Calculated properties

Task: estimate the r2SCAN result for an O atom (bonded to 3 Ga; 3.76 Å from the defect) (the lower in coupling of 2 such) at interstitial H (charge +1; as a hydroxyl; nearest metals Ga at 2.4 Å, Ga at 2.4 Å, Ga at 2.6 Å, Ga at 2.7 Å and Ga at 3.4 Å) in amorphous Ga2O3 (remark: such values missed their lab check; a learned potential made the glass).
Answer: ¹⁷O C_Q 4.73 MHz and η (EFG) 0.52